DFT results

crystal, space group, system, theory, calculated bandgap [eV]
CaZrO3, R3c, "(11-20) surface, 11.3 Å film", HSE06 hybrid DFT, 5.24